Computed values

Compound & Symmetry & System & Theory & Remark & Result \\
\hline
[Ga(OH)$_3$(NH$_2$)]⁻ + H$_2$O → [Ga(OH)$_4$]⁻ + NH$_3$ (in water) & - & undissociated species, c = 1 mol/L, pure H2O as implicit solvent only & PBE0-D3(BJ)/SMD//B3LYP-D4 & checked against only a few measurements & free-energy change ΔG from reactants to products at 25 °C -48.8 kJ mol⁻¹ \\
Si3N4 on the polar faces of Al0.25Ga0.75N & - & N atom (bonded to 2 Al at 1.90 to 1.91 Å and 2 Ga at 1.95 to 1.97 Å; 6.0 Å into the Al0.25Ga0.75N from the interface at the N face (000-1) of Al0.25Ga0.75N) in a stack & r2SCAN ΔSCF on HSE06 geometries & atoms' shifts narrowly missed their lab check; one small model of the interface & N 1s chemical shift from the average binding energy in the bulk-like region of the Al$_{0.25}$Ga$_{0.75}$N -0.08 eV \\
α-aluminum trifluoride & No. 167 & hafnium-on-aluminum substitution (HfAl) & r²SCAN & this charge state isn't settled & Hf–F nearest-neighbour bond length for charge +1 1.95 Å; off-centre displacement of the Hf atom at charge +1 0.02 Å; Hf–F nearest-neighbour bond length for charge 0 2.04 Å; off-centre displacement of the Hf atom at charge 0 0.00 Å; Hf–F nearest-neighbour bond length for charge -1 1.93 Å; off-centre displacement of the Hf atom at charge -1 0.55 Å \\
indium ad-atom on a free-standing InSe sheet one layer thick & - & - & dielectric-dependent range-separated hybrid r2SCAN & depends on the cell's size; such values missed their lab check & charge-state transition level (1-/0) referenced to the VBM 2.86 eV; charge-state transition level (1-/0) under the CBM 0.32 eV; (0/-1) charge transition level relative to the vacuum level -4.08 eV \\
slab model of the tetragonal ZrO$_2$ (101) surface (P42/nmc, free-standing, 5 cation layers) & - & orientation referred to a 3.6 Å × 3.6 Å × 5.2 Å cell, in-plane strain ε$_{xx}$ = ε$_{yy}$ = -3%, uncovered faces & r2SCAN+rVV10 & not checked against measurements & mean interplanar spacing of cation planes 1 and 2 over both film surfaces, indexed from each surface inwards 3.012 Å; mean interplanar spacing of cation planes 2 and 3 over both film surfaces, indexed from each surface inwards 3.075 Å \\
a-InGaZnO (In:Ga:Zn = 1:3:2) & - & O atom (bonded to 1 Ga and 2 Zn; 3.80 Å from the defect) at an O vacancy (charge 0; the missing O was bonded to 2 In and 1 Ga; nearest metals In at 1.6 Å, Ga at 1.9 Å, In at 2.0 Å, Ga at 3.2 Å and Ga at 3.2 Å) & r²SCAN & not checked against measurements; a learned potential made the glass; with the core hole its sign may differ & O 1s binding energy shift in the initial-state approximation, relative to the O mean in the pristine film -0.47 eV; initial-state ΔBE(O 1s) vs. the same atom without the defect -0.06 eV \\
single K atom on S-deficient freestanding monolayer 1H-MoS$_2$, two neighbouring S atoms removed from the top surface & - & adatom arriving from the upper side, at its relaxed position & r2SCAN+rVV10 & this method missed its lab check & Δz from the sheet mid-plane (positive upward) 3.31 Å \\
L12 TaRh3 & Pm-3m & averaged over orientations, single crystal with fully diffuse surfaces & RPBE + a Boltzmann size-effect model & not checked against measurements; its bulk resistivity comes from a calculation that missed its lab check & resistivity of a 5 nm wide square wire at 295 K 29.4 μΩ-cm; resistivity of a 10 nm wide square wire at 295 K 19.5 μΩ-cm; resistivity of a 20 nm wide square wire at 295 K 14.4 μΩ-cm; resistivity of a 50 nm wide square wire at 295 K 11.3 μΩ-cm \\
amorphous InGaZnO$_4$ & - & Ga atom (bonded to 4 O; 3.34 Å from the defect) at an O vacancy holding two H (charge 0; as two H on metals; the missing O was bonded to 1 Ga and 2 Zn; nearest metals Zn at 1.5 Å, Zn at 2.7 Å, Zn at 2.8 Å, Zn at 3.5 Å and Ga at 3.5 Å) & r²SCAN & such values missed their lab check; a learned potential made the glass; the structure isn't a minimum in HSE06; includes a lasting rearrangement of the glass & ⁷¹Ga NMR quadrupolar coupling parameter C_Q 6.1 MHz; asymmetry parameter η of the electric field gradient tensor 0.60 \\
reaction HCl* → Cl* + H* on Co/Si-terminated CoSi(100) precovered with 8.5 Cl per nm² & - & A = 1.17 nm² & harmonic transition-state theory on RPBE//rev-vdW-DF2 & the surface itself rearranges & log10 of the forward rate constant in s⁻¹ at 200 °C -2.9; log10 of the forward rate constant in s⁻¹ at 300 °C -0.5; log10 of the forward rate constant in s⁻¹ at 400 °C 1.3; log10 of the unblocked reaction probability per gas-surface encounter at 300 °C (no blocking by the layer) -15.2 \\
the 180° domain wall on (100) in polar orthorhombic (Pca21) Zr0.75Hf0.25O2 & - & with the tetragonal pattern kept and the polar layers shifted by half a cell, cations ordered with one Hf in each 12-atom cell & HSE06 on r2SCAN+rVV10 geometries & not checked against measurements & calculated E$_{gap}$ (of a single domain, on the supercell's k-mesh) 5.60 eV; calculated E$_{gap}$ (with the walls, on the supercell's k-mesh) 5.56 eV; valence-band offset relative to a single domain 0.00 eV; CBO relative to a single domain -0.04 eV \\
slab model of the tetragonal HfO$_2$ (101) surface (P42/nmc, free-standing, 5 cation layers) & - & orientation given for a 3.6 × 3.6 × 5.2 Å bulk cell, each surface carrying 4 adsorbed HF per 45 Å² & r2SCAN+rVV10 & not checked against measurements; it may have no barrier to the lower form; sensitive to the arrangement of H; only metastable & mean Bader charge of the cations in cation layer 1 from the higher-vacuum-level face 2.69 e; mean Bader charge of the cations in cation layer 2 from the higher-vacuum-level face 2.67 e; mean Bader charge of the cations in cation layer 3 from the higher-vacuum-level face 2.68 e; mean Bader charge of the cations in cation layer 4 from the higher-vacuum-level face 2.67 e; mean Bader charge of the cations in cation layer 5 from the higher-vacuum-level face 2.69 e \\
adsorbate-free CoSi$_2$(111) cut to expose an intact Si-Co-Si sandwich layer & - & surface Co atom (bonded to 7 Si, and to S of the adsorbate; 0.6 Å below the adsorbate-free surface's top heavy atom) beside intact adsorbed SO2, coverage = 0.91/nm2 & r2SCAN+rVV10 & - & length of the shortest cobalt–silicon bond 2.28 Å; maximum Co–Si bond length 2.36 Å; substrate–adsorbate bond distance d(Co–S) 2.15 Å \\
perovskite CaTiO3 & - & stress-free, space group Pnma, pseudocubic axes a ≤ b ≤ c & r2SCAN+rVV10 & not checked against measurements & ⟨B–X–B⟩ angle (B = octahedral cation, X = bridging anion) 154.3 °; largest deviation of α, β or γ from 90° 0.9 ° \\
aqueous-phase scission of the Si-O linkage by HF in the Si(CH$_3$)(OH)$_2$-OSiH$_3$ cluster representing a low-κ SiCOH dielectric & - & 3 added explicit waters, c(etchant) = 1 mol/L, along the associative path & LC-ωPBE-D3(BJ)/SMD//B3LYP-D4 & this method missed its lab check & effective activation Gibbs energy at 25 °C (maximum rise above the lowest preceding minimum, reactants included) 76.1 kJ mol⁻¹; log10 k (Eyring, per bond, k in s⁻¹, 25 °C, 1 M etchant) -0.5 \\
Ga3≡N• dangling bond near the Si$_3$N$_4$/polar GaN interfaces & - & 0.8 Å into the GaN from interface 2, the N face, (000-1), of GaN against Si3N4, total charge +1, reaction: N-H + H on an anion → bare N + H2 & HSE06 + transition-state theory with a kT/h prefactor & one path at one site in one model; more than one step, with one saddle converged; a lower spin state wasn't relaxed; not checked against measurements & log₁₀ of the forward reaction rate (s⁻¹) including zero-point energy at 125 °C -59.4; log₁₀ of the forward reaction rate (s⁻¹) including zero-point energy at 400 °C -29.6 \\